Simulation summary

- Sb2STe2, sheet, -0.75% biaxial strain in its plane: r2SCAN+D3(BJ) (remark: doubtful) ionisation energy 4.87 eV
- BiOI, sheet, +3% uniaxial strain along a shortest lattice vector, other dimensions held: LAK ionisation energy 6.54 eV